Within r²SCAN, a substitutional N impurity adjacent to interstitial O in Si (silicon) (charge -1, C1 symmetry, atom: the defect's O, with 2 Si as neighbours) is found to have a ∠(Si–O–Si) of 152 degrees.
A C dopant on a Si site adjacent to an O dopant on a N site in β-silicon nitride (charge 0, Cs symmetry, atom: the defect's O, with 2 Si as neighbours) was studied in r²SCAN, where its ∠(Si–O–Si) equals 131 degrees.